First-principles data

| crystal | space group | theory | cell volume per atom [Å³ per atom] |
|---|---|---|---|
| ordered Li<sub>2</sub>Zr<sub>0.5</sub>Ti<sub>0.5</sub>O<sub>3</sub> | C2 | SevenNet-l3i5 (machine-learned potential) | 9.7 |
| Ru3Co2Cu | Amm2 | GGA-PBEsol | 12.1 |
| CsKPdH<sub>6</sub> | F-43m | HSE | 18.3 |
| HfZr3Se8 | R-3m | rVV10 | 26.7 |
| In5GaNP4As | R3 | r²SCAN | 23.2 |
| IrNi2Pd3 | Amm2 | GGA-PBEsol | 13.2 |
| La6InGe2 | P-62m | PET-OMAD-S (machine-learned potential) | 29.5 |
| CoAg | P-3m1 | GGA-PBEsol | 13.7 |
| HfZr<sub>2</sub>Zn<sub>3</sub> | P4/mmm | r²SCAN+rVV10 | 17.9 |
| Tl2HgSe2 | Pbam | HSE | 33.6 |
| HfSnTaSe<sub>6</sub> | R3 | SCAN+rVV10 | 25.4 |
| AlIn<sub>2</sub>Ga<sub>3</sub>PAs<sub>5</sub> | R3 | PET-OMat-S (machine-learned potential) | 25.1 |